Calculated properties

With DFT (r2SCAN), we obtain for copper on Al sites in the NiAl(110) / Ta-terminated WC-type TaN(0001) coincidence interface (one solute atom per 1.51 nm², matched at 13:20 surface cells, rotated by 16.1°, TaN strained by 1.5% and -0.6%) (remark: not checked against measurements; an idealized interface, with no sites tried inside the TaN; the host has moments that may be an artifact; the conductor would break within itself first) a ΔEFS of a substitutional solute, bulk NiAl site to NiAl fracture surface (negative if bound) of 0.13 eV.